ωB97X-D3(BJ) predicts that gaseous Zr(NHMe)(OMe)3⁻ (doublet, anion of: trimethoxo(methylamido)zirconium) (remark: the ion is at best metastable) has a Zr–N separation of 2.106 angstrom, a minimum Zr–O distance between central atom and ligand of 1.998 angstrom, a longest Zr–O distance from the central atom to a ligand of 2.021 angstrom, a smallest ∠(N–Zr–O) of 91 degrees, a θ$_{max}$(N–Zr–O) of 130 degrees and a smallest angle subtended at zirconium by two bonded oxygen atoms of 93 degrees.
B3LYP-D4/C-PCM gives the intermediate in the aqueous cleavage of the Zr-N bond of Zr(OH)3-NH2 (a cluster model of the oxidised surface of a nitride of Zr) by HF with H3O⁺ (3 further explicit waters, etchant at 1 mol/L, its parts already together, a path on which the metal first binds the new group; at this point: with the bond whole and a new group other than water on the metal) a zirconium–nitrogen separation along the bond to the leaving group of 2.390 angstrom, an interatomic distance between Zr and F in the new bond of 1.982 angstrom and an angle θ between the newly formed bond and the bond to the leaving group (LG) of 85 degrees.
ωB97X-D3(BJ) gives the gas-phase ligand exchange ZrF4 + SiH3N(CH3)2 → Zr(N(CH3)2)F3 + SiH3F a length of the new zirconium–nitrogen bond in the first reaction product of 2.00 angstrom, a BO_Mayer(Zr–N) of the new bond in product 1 of 0.99, a Hirshfeld charge q(Zr) in the first product of 0.91 e, a Si-F bond length in the second product (bond formed by the reaction) of 1.61 angstrom, a Si-F Mayer BO (bond formed, product 2) of 1.06 and a Hirshfeld (stockholder) charge on the second product's Si atom of 0.43 e.
B3LYP-D4/C-PCM predicts that the second transition state in the aqueous cleavage of the Zr-N bond of ZrF3-NHZr(OH)3 (a cluster model of the oxidised surface of a nitride of Zr) by HF (3 further explicit waters, etchant at 1 mol/L, a path on which the metal first binds the new group; at this point: Zr-N breaks) has a zirconium–nitrogen separation along the bond to the leaving group of 3.465 angstrom and an abs(ν$_{imag}$) of 61 cm⁻¹.
B3LYP-D4/C-PCM gives the third transition state in the aqueous cleavage of the Zr-N bond of Zr(OH)3-NH2 (a cluster model of the oxidised surface of a nitride of Zr) by H3PO4 (3 further explicit waters, etchant at 1 mol/L, a path on which the metal first binds the new group; at this point: Zr-N breaks and H transfer) a zirconium–nitrogen separation along the bond to the leaving group of 3.047 angstrom and an abs(ν$_{imag}$) of 159 cm⁻¹.
B3LYP-D4/C-PCM gives the intermediate in the aqueous cleavage of the Zr-N bond of Zr(OH)3-NH2 (a cluster model of the oxidised surface of a nitride of Zr) by HF (3 further explicit waters, etchant at 1 mol/L, a path on which the metal first binds the new group; at this point: with the bond whole and a new group other than water on the metal) a zirconium–nitrogen separation along the bond to the leaving group of 2.407 angstrom, an interatomic distance between Zr and F in the new bond of 2.029 angstrom and an angle θ between the newly formed bond and the bond to the leaving group (LG) of 82 degrees.